r2SCAN+rVV10 run on short-circuited Pt(001)/PbTiO3(001)/Pt(001) capacitor with a tetragonal P4mm film, TiO2-terminated, 17 cation planes thick, fcc Pt electrodes lattice-matched to the film, sharp monodomain model, top interface's terminal cations fully replaced by Al, P up toward the top interface, cation planes numbered from the bottom (P-tail) interface (remark: not checked against measurements) finished: mean cation Bader charge in cation plane 13 = 2.30 e, mean cation Bader charge in cation plane 14 = 1.43 e, mean cation Bader charge in cation plane 15 = 2.31 e, mean cation Bader charge in cation plane 16 = 1.40 e, mean cation Bader charge in cation plane 17 = 2.49 e